DFT results

Formula	System	Functional	Remark	Result
2H-MoTe₂ (P63/mmc) doped on the Te site to As/(As + Te) = 6.25% (1.6×10²¹ cm⁻³)	bulk layered material, ordered neutral dopants, lattice constants fixed at pristine r2SCAN+rVV10 values, SOC neglected	HSE06 on r²SCAN+rVV10 geometries	not checked against measurements; its carriers are neither clearly free nor bound; the valence band edge is ill-defined	theoretical average in-gap impurity band energy relative to the VBM 0.16 eV; theoretical in-gap impurity band minimum (energy above the VBM) -0.04 eV; theoretical high-energy edge of the impurity band in the forbidden gap, measured from the top of the valence band 0.61 eV; fractional occupation of the impurity band in the band gap 50 %; projection of the in-gap impurity band onto the As atom 11 %; weight of the in-gap impurity band on the neighbors of As 46 %
β-phase Ga₂O₃ (C2/m) at a doping level of 3.2×10²¹ cm⁻³ (As substituting for 8.33% of the Ga atoms)	neutral dopant in a periodic supercell, site coordinated by 6 O, undoped r2SCAN lattice parameters, Cs site symmetry, without SOC	r2SCAN	not checked against measurements	theoretical average in-gap impurity band energy relative to the VBM 1.75 eV; theoretical in-gap impurity band minimum (energy above the VBM) 1.18 eV; theoretical high-energy edge of the impurity band in the forbidden gap, measured from the top of the valence band 1.96 eV; fractional occupation of the impurity band in the band gap 100 %; projection of the in-gap impurity band onto the As atom 29 %; weight of the in-gap impurity band on the neighbors of As 58 %
β-phase Ga₂O₃ (C2/m) at a doping level of 1.6×10²¹ cm⁻³ (Bi substituting for 4.17% of the Ga atoms)	neutral dopant in a periodic supercell, site coordinated by 6 O, undoped r2SCAN lattice parameters, Cs site symmetry, without SOC	r2SCAN	not checked against measurements	theoretical average in-gap impurity band energy relative to the VBM 1.35 eV; theoretical in-gap impurity band minimum (energy above the VBM) 1.11 eV; theoretical high-energy edge of the impurity band in the forbidden gap, measured from the top of the valence band 1.42 eV; fractional occupation of the impurity band in the band gap 100 %; projection of the in-gap impurity band onto the Bi atom 28 %; weight of the in-gap impurity band on the neighbors of Bi 59 %